First-principles data

According to r2SCAN meta-GGA, a cobalt-for-zinc substitution (Co_Zn) in MgZn3Se4 (P-43m) (ordered alloy) has a distance between Co and its nearest neighbor Se in the +1 charge state of 2.39 Å, a Δr(Co) from the lattice site, q = +1 of 0.00 Å, a distance between Co and its nearest neighbor Se in the 0 charge state of 2.44 Å, a Δr(Co) from the lattice site, q = 0 of 0.01 Å, a distance between Co and its nearest neighbor Se in the -1 charge state of 2.41 Å and a Δr(Co) from the lattice site, q = -1 of 0.14 Å.
At the r²SCAN+rVV10 level, an orthorhombic (Pca2_1) Hf0.5Zr0.5O2(001) ferroelectric capacitor with Mo(110) electrodes at zero bias (8 cation planes thick, ordered alloy, bcc Mo strained to fit the film, abrupt single-domain model, polarization counted from cubic fluorite, with Sr in place of all the outermost cations and 1 O removed for each outermost cation at its top interface, polarized toward the top interface) (remark: the same calculation in HSE06 missed its lab check; the film became distorted at an interface) shows a φBn at the interface where P points from the electrode into the film of 1.93 eV, an electron Schottky barrier height with polarization pointing toward the interface of 2.55 eV, a hole barrier Φh at the interface with negative bound polarization charge of 2.71 eV and a p-type SBH (polarization into the interface) of 2.09 eV.
At the r²SCAN ΔSCF on r²SCAN+rVV10 geometries level, a Cl atom (in BCl2; bonded to B, and to Si of the surface) of reacted BCl3 (split into BCl2 (on C and Si) and Cl (on Si)) on clean (11-20) surface of the 4H polytype of SiC (surface concentration Γ = 0.93 nm⁻²) (remark: its lab check passed, but had no case like this; other products may be lower) shows a Cl 2p3/2 BE (vs. E_vac of the adsorbate-free surface, one-point calibration to experiment) of 206.29 eV.
At the r2SCAN meta-GGA level, an O atom (bonded to 3 Ga; 3.29 Å from the defect) at interstitial H (charge +1; as a hydroxyl; nearest metals Ga at 2.3 Å, Ga at 2.4 Å, Ga at 2.5 Å, Ga at 2.6 Å and Ga at 3.4 Å) in a-GaZnO (Ga:Zn = 5:1) (remark: not checked against measurements; a learned potential made the glass; includes a lasting rearrangement of the glass; without the cell's charged background, about 0.2 eV higher per unit of positive charge; with the core hole its sign may differ) shows an initial-state contribution to the O 1s binding energy shift from the average over O atoms in the defect-free film of 0.21 eV and an initial-state O 1s core-level binding energy shift relative to the same atom in the defect-free structure of 0.25 eV.
At the HSE06 ΔSCF on r²SCAN geometries level, an In atom (neighbours O at 2.13, 2.15, 2.16, 2.20 and 2.22 Å; H at 1.88 Å; nearest metal Ga at 3.08 Å; 1.88 Å from the defect) at an O vacancy holding two H (charge +2; as one H on metal and a hydroxyl; the missing O was bonded to 2 In and 1 Ga; nearest metals In at 2.0 Å, In at 2.1 Å, Ga at 2.8 Å, Ga at 3.0 Å and Ga at 3.4 Å) in amorphous mixed oxide of indium, gallium and zinc in the atomic proportions 3:2:1 (remark: not checked against measurements; a learned potential made the glass; without the cell's charged background, about 0.2 eV higher per unit of positive charge) shows an In 3d XPS binding energy shift vs. the mean over In atoms in the defect-free film of -0.14 eV.
At the r²SCAN with HSE06 band edges level, interstitial palladium (Pd_i) in c-boron arsenide (dopant-favourable growth limit, μ_Pd − μ_Pd(elemental) = -1.03 eV) (remark: a lower state may be missing; not checked against measurements) shows a formation energy at the VBM for charge state 0 of 5.54 eV and a formation energy (EF = Eg/2) of 5.54 eV.
At the r²SCAN molecular dynamics level, the recoil ejection of Mo from the surface of pristine molybdenum (211) surface (kick along the outward normal to Mo, 12 Mo-Mo bonds to the surface, 1.05 Å below the highest atom, 0.97 nm² cell at 0 K, one trajectory at 9.333 eV recoil) shows a magnetisation integrated within the Mo's atomic spheres at t = 13.67 fs of 0.00 μ_B, a magnetisation integrated within the Mo's atomic spheres at t = 25.2 fs of 0.00 μ_B, a magnetisation integrated within the Mo's atomic spheres at t = 40.13 fs of 1.47 μ_B, a magnetisation integrated within the Mo's atomic spheres at t = 53.23 fs of 2.14 μ_B, a magnetisation integrated within the Mo's atomic spheres at t = 70.12 fs of 3.18 μ_B and a magnetisation integrated within the Mo's atomic spheres at t = 89.11 fs of 3.82 μ_B.
According to r²SCAN+rVV10, the reaction O-Zr(C5H5)(NMe2)2* + NH3 → O-Zr(NH2)(NMe2)2* + CpH (co-reactant's ligand exchange; following O-H* + ZrCp(NMe2)3 → O-Zr(C5H5)(NMe2)2* + HNMe2; the grafted Zr is bonded to one O of the surface) on α-cristobalite SiO2(101) with a single-silanol density of 4.9 nm⁻² (cell area 1.63 nm²) has a TS bond length of the new H-C bond of 1.31 Å, a TS bond length of the new Zr-N bond of 2.18 Å, a saddle-point distance R(N···H) of the bond broken in the reaction of 1.45 Å, a Zr-C distance at the transition state (a bond that the reaction breaks, shortest of 5) of 4.05 Å, a Zr-C distance at the transition state (a bond that the reaction breaks, longest of 5) of 4.36 Å and a lower bound on the magnitude of the unstable-mode frequency at the transition state of 843 cm^-1.
According to HSE06 on r²SCAN geometries, an O atom (bonded to 2 In and 2 Zn; 3.26 Å from the defect) at an O vacancy (charge 0; the missing O was bonded to 1 In and 2 Zn; nearest metals In at 1.3 Å, Zn at 1.7 Å, Zn at 2.7 Å, Zn at 2.8 Å and Zn at 3.2 Å) in amorphous In-Ga-Zn oxide (In:Ga:Zn = 5:1:6) (remark: such values missed their lab check; a learned potential made the glass; includes a lasting rearrangement of the glass) has a NQCC C_Q for ¹⁷O of -3.64 MHz.
According to LAK on r²SCAN geometries, an H atom (of a hydroxyl; nearest O at 0.964 and 2.39 Å; its O has Ga at 1.97 Å (which has 5 O), Ga at 2.10 Å (5 O), Ga at 2.23 Å (5 O)) at interstitial H (charge -1; as a hydroxyl; nearest metals Ga at 2.6 Å, Ga at 2.6 Å, Ga at 2.7 Å, Ga at 2.8 Å and Ga at 3.0 Å) in a-InGaO (In:Ga = 1:5) (remark: such values missed their lab check, which had only other elements; a learned potential made the glass; metals trap two of the electrons, and in HSE06 such forms are almost never as stable as charge +1; includes a lasting rearrangement of the glass) has a ²H C_Q of 0.302 MHz and a ηQ of 0.03.
According to RPBE//rev-vdW-DF2, the reaction RhCl3* → RhCl2* + Cl* on Si-terminated MnP-type RhSi(011) (axes b < a < c) precovered with 7.6 Cl per nm² (1.58 nm² cell) (remark: the layer rearranges into a higher form than its reference, and a lower one may exist; an adsorbed state may be short-lived; the reactant is unbound in this method, so this means little) has a barrier height from the adsorbed reactant to the transition state of 0.25 eV.
At the HSE06 hybrid DFT level, the aluminum–vacancy complex (Al_Zr–Va_O) in HZO (Pc) (polar orthorhombic phase, Hf and Zr in alternate (001) planes, charge 0, spin 1/2, on the O site with 2 Hf and 2 Zr at a mean 2.19 Å, about C1 symmetry, nucleus: O with 2 Hf at 2.06 to 2.07 Å and 1 Zr at 2.17 Å, 5.12 Å from the atom with the most spin) shows a p-orbital spin population in the atom's PAW sphere of 0.008 electrons.
According to r2SCAN meta-GGA, the bound Cl–vacancy pair, with the vacancy on the Al site, in Ti2AlN (P63/mmc) (Cl adjacent to 3 Ti, relative to the defect-free crystal and gas-phase Cl2, pure Al as reservoir for the removed Al) (remark: not checked against measurements) has an energy of solution ΔE_sol (ZPE not included) of 1.53 eV and a zero-point-corrected energy of solution ΔE_sol of 1.56 eV.
According to HSE06 hybrid DFT, the selenium–vacancy complex (Se_As–Va_Ga) in zinc-blende gallium arsenide (charge 0, spin 1, about Cs symmetry, nucleus: As with 4 Ga at 2.45 to 2.47 Å, 4.08 Å from the atom with the most spin, mean of 2 alike) (remark: the ground state is unsure) has a CQ(⁷⁵As) of 15.6 MHz, a quadrupolar asymmetry parameter ηQ of 0.46, a spin-up minus spin-down electron count in the atom's Voronoi cell of 0.045 electrons, an atomic s spin population ρs (PAW sphere) of 0.001 electrons and a p-orbital spin population in the atom's PAW sphere of 0.027 electrons.
According to r²SCAN+rVV10, a neutral Se atom on Ge's site in Cl-covered Ge(001)-2×1 (1.28 nm² cell) (remark: includes a rearrangement of the surface) has a mean Se–host bond length with Se in the top atomic layer of 2.51 Å and a mean host–Se bond length for substitutional Se in the third atomic layer under a dimer row of 2.51 Å.
At the HSE06 on r²SCAN geometries level, an O atom (bonded to 4 In; 3.00 Å from the defect) at an O vacancy (charge 0; the missing O was bonded to 1 In and 2 Ga; nearest metals Ga at 1.7 Å, Ga at 1.8 Å, In at 2.6 Å, In at 3.2 Å and Zn at 3.5 Å) in amorphous In-Ga-Zn oxide (In:Ga:Zn = 2:3:1) (remark: such values missed their lab check; a learned potential made the glass) shows a NQCC C_Q for ¹⁷O of 1.38 MHz.